Task: estimate the PBE result for a (112̄0) slab of AuYS₂ (gold yttrium sulfide) in P3m1, #156 (8.8-Å-thick slab) (remark: doubtful: the cells may differ in a second way, such as a distortion that only some of them made, so their differences needn't come from the stated change).
Answer: surface energy per unit area 0.16 J m⁻²

Q: What does GFN1-xTB (tight binding) give for I substituting for Se (site 2 of 4) in 4H-NbSe2 in P-6m2 (1 in 24)?
A: The average DOS within approximately ±0.4 eV of the Fermi level is 1.005 states/eV per atom.

Q: What does r2SCANh give for substitutional Ti on the vanadium site in sodium orthovanadate in I4̄2m, #121 (1 out of 4)?
A: The theoretical width of the largest electronic gap close to E_F is 4.303 eV, the theoretical HOMO-LUMO energy gap ΔE_HL is 0.810 eV, the net μ_spin per cell is 1 μB and the largest local spin magnetic moment μ_spin is 0.238 μB.

Q: What does MACE-MPA-0+D3(BJ) (machine-learned potential) give for a neutral missing N atom in germanium nitride in I4̄3d, #220 (28-atom supercell, Ge-rich conditions)?
A: The E_form is 1.69 eV.

Task: estimate the MACE-MPA-0 (machine-learned potential) result for Nb2RhGa in Pmmm.
Answer: volume 16.2 A^3/atom

Task: estimate the PBE result for TiVW₂O₁₀ (titanium vanadium tungsten oxide) in Pmm2, #25.
Answer: density 6.050 g cm⁻³, mean NN distance 1.837 Å, a 3.723 Å, unit-cell edge length b 7.359 Å, c 6.277 Å and mean separation ⟨d⟩ between titanium and its 4 closest neighbors 1.958 Å

Q: What does PBE+D4 give for a (112̄0) slab of CdZnTe₂ (cadmium zinc telluride) in P3m1, #156 (4.5-Å-thick slab)?
A: The electron affinity (EA) is 2.97 eV.

Q: What does PBEsol give for substitutional Au on the Cd site in defect chalcopyrite cadmium aluminum selenide (1 out of 5)?
A: The substitutional energy is 2.02 eV.